{"formula": "gas-phase reaction Fe(tfac)2 → Fe(tfac) + tfac", "case": "tfac: trifluoroacetylacetonato", "xc": "PBE0-D3(BJ)", "Fe-O bond length to the leaving ligand in the reactant [Å]": 1.951, "Wiberg-Mayer bond order to the leaving group (total)": 0.63, "total Bader charge of the departing ligand in the reactant complex [e]": -0.76, "unrelaxed electronic dissociation energy [kJ/mol]": 573}
{"formula": "the gas-phase reaction Fe(OAc)3 → Fe(OAc)2 + OAc", "xc": "PBE0-D3(BJ)", "Fe-O bond length to the leaving ligand in the reactant [Å]": 2.041, "Wiberg-Mayer bond order to the leaving group (total)": 0.62, "total Bader charge of the departing ligand in the reactant complex [e]": -0.64, "unrelaxed electronic dissociation energy [kJ/mol]": 335}
{"formula": "the gas-phase reaction Fe(hfac)3 → Fe(hfac)2 + hfac", "case": "hfac: hexafluoroacetylacetonato", "xc": "PBE0-D3(BJ)", "remark": "a ground state's spin is unsure", "Fe-O bond length to the leaving ligand in the reactant [Å]": 2.014, "Wiberg-Mayer bond order to the leaving group (total)": 0.61, "total Bader charge of the departing ligand in the reactant complex [e]": -0.67, "unrelaxed electronic dissociation energy [kJ/mol]": 330}